4H-SiC, complex of a P atom occupying a Si lattice site and a S atom occupying a C lattice site, 4H polytype, charge +1, Cs symmetry, local vibrational mode: the 3rd highest of 3, mostly of atoms other than the defect's P, in a phonon gap
functional: r2SCAN
remark: its lab check passed, but had no case like this
harmonic wavenumber: 684 cm-1
harmonic wavenumber (¹³C in place of ¹²C at a C 1.80 Å from the defect's P): 668 cm-1

zinc-blende GaAs, complex of a C atom occupying an As lattice site and a missing As atom, charge +2, Cs symmetry, local vibrational mode: the highest of 3, mainly a stretch of Ga-C
functional: PBEsol at r²SCAN's lattice
harmonic wavenumber (64-site cell, one k-point): 629 cm-1

amorphous HfO2 surface with 6.7 OH groups per nm², band of the bend of OH bonded to two Hf (the 4th highest in wavenumber of 5 such; one mode per cell) at the reacting site before the step O-H* + MoO2Cl2 → O-MoO2Cl* + HCl, in-plane cell area of 1.2 nm²
functional: rev-vdW-DF2
remark: such values missed their lab check in r2SCAN+rVV10; one small patch, and a learned potential made the glass
harmonic wavenumber: 740 cm-1

(101)-oriented alpha-cristobalite SiO2 with 4.9 Q3 Si-OH surface sites per nm², band of the O-H stretch of OH bonded to B (one mode per cell) at the reacting site before the step B-O-H* + Hf(NMe2)4 → B-O-Hf(NMe2)3* + HNMe2 (earlier: BCl3 binds at O-H and loses Cl as HCl, then H2O replaces the grafted group's Cl with OH, releasing HCl (twice)), in-plane cell area of 1.6 nm²
functional: r²SCAN+rVV10
remark: such values missed their lab check in r2SCAN+rVV10
harmonic wavenumber: 3808 cm-1
anharmonic wavenumber (Morse estimate): 3624 cm-1
harmonic wavenumber with D in place of H: 2772 cm-1

clean Ru(0001) surface, band of the umbrella of CH3 bonded to N (mixed with the antisymmetric deformation of CH3 bonded to Si; 2 modes per cell) at the reacting site after the step SiMe3* → SiMe2* + Me* (earlier: SiMe3(NMe2) dissociates at its bond to NMe2), in-plane cell area of 1.0 nm²
functional: PBEsol
remark: such values missed their lab check in r2SCAN+rVV10; the product may have lower forms
harmonic wavenumber (intensity-weighted mean): 1377 cm-1

amorphous InGaZnO4 surface with 6.9 OH groups per nm², band of the Ga-O stretch of OH bonded to Ga (one mode per cell) at the reacting site after the step O-H* + Si(OEt)4 → O-Si(OEt)3* + EtOH, in-plane cell area of 1.2 nm²
functional: r²SCAN+rVV10
remark: such values missed their lab check in r2SCAN+rVV10; one small patch, and a learned potential made the glass; the product may have lower forms
harmonic wavenumber: 687 cm-1
harmonic wavenumber with D in place of H: 676 cm-1

C-type Y2O3, complex of a Hf atom occupying an Y lattice site and a Si atom occupying an Y lattice site, charge -1, C1 symmetry, local vibrational mode: the 2nd highest of 2 found about its light atoms, mainly a stretch of O-Si
functional: r2SCAN
remark: its lab check passed, but had no case like this
harmonic wavenumber: 709 cm-1
harmonic wavenumber (³⁰Si in place of ²⁸Si at the defect's Si): 703 cm-1
harmonic wavenumber (¹⁸O in place of ¹⁶O at an O 1.72 Å from the defect's Si): 685 cm-1

wurtzite GaN (P63mc), complex of a B atom occupying a Ga lattice site and a missing N atom, charge +3, Cs symmetry, local vibrational mode: the 4th highest of 9
functional: r2SCAN
remark: may lie within the host's longitudinal optical band
harmonic wavenumber: 758 cm-1
harmonic wavenumber (¹⁰B in place of ¹¹B at the defect's B): 782 cm-1

wurtzite AlN (P63mc), Ca on Al's site next to interstitial H, charge 0, Cs symmetry, local vibrational mode: the highest of 3, mainly a stretch of N-H
functional: r2SCAN
harmonic wavenumber: 3372 cm-1
harmonic wavenumber (D in place of the defect's H): 2460 cm-1
harmonic wavenumber (¹⁵N in place of ¹⁴N at an N 1.02 Å from the defect's H): 3365 cm-1

Si(100)-(2×1) with the dangling bond of each dimer atom saturated by H, band of the bend of CH bonded to two C and Hf (mixed with the C-C stretch of CH bonded to two C and Hf; the highest in wavenumber of 6 such; one mode per cell) at the reacting site after the step Si-H* + Hf(MeCp)2Me(OMe) → Si-Hf(MeCp)2(OMe)* + CH4, in-plane cell area of 1.2 nm²
functional: PBEsol
remark: the product may have lower forms
harmonic wavenumber: 1393 cm-1

hydroxylated α-Al2O3(0001), with 15.3 bridging OH per nm², gain peak (mostly the bend of CH bonded to two C and Ru) in the infrared difference spectrum (after less before, reacting groups only, field normal to the surface, 20 cm-1 line width) of the step O-H* + Ru(EtCp)2 → O-Ru(EtCp)* + EtCpH, 1.4 nm² cell
functional: r²SCAN+rVV10
remark: such values missed their lab check in r2SCAN+rVV10; the product may have lower forms
harmonic wavenumber: 1234 cm-1

(0001)-oriented β-Si3N4 with 6.0 NH2 and 6.0 NH surface species per nm², band of the rock of NH2 bonded to Si (mixed with the antisymmetric Si-N stretch of NH bonded to two Si; the 3rd highest in wavenumber of 3 such; one mode per cell) at the reacting site before the step N-H* + N-Hf(NH2)3* → (N)2Hf(NH2)2* + NH3 (earlier: HfCl4 binds at N-H and loses Cl as HCl, then NH3 replaces the grafted group's Cl with NH2, releasing HCl (three times)), in-plane cell area of 1.5 nm²
functional: PBEsol
remark: such values missed their lab check in r2SCAN+rVV10; less sure, as it couples to atoms that were held
harmonic wavenumber: 886 cm-1